DFT results

| Compound | Space group | Case | Method | Remark | Isotropic ¹⁷O HFCC [MHz] | Axial component of the ¹⁷O hyperfine tensor, (A∥ − A_iso)/2 [MHz] | ¹⁷O quadrupole coupling constant [MHz] | Asymmetry parameter of the electric-field-gradient (EFG) tensor | Spin density integrated over the atom's Voronoi cell [electrons] | PAW-sphere s spin population of the atom [electrons] |
|---|---|---|---|---|---|---|---|---|---|---|
| monoclinic hafnium oxide | P2₁/c | (Sn_{Hf} + F_{O}) complex, charge 0, spin 1/2, on the O site with 3 Hf at a mean 2.08 Å, about C1 symmetry, nucleus: O with 3 Hf at 2.12 to 2.22 Å and 1 Sn at 2.32 Å, 2.32 Å from the atom with the most spin | HSE06 | this charge is never the stable one | -49.8 | -8.99 | -0.71 | 0.84 | 0.068 | 0.006 |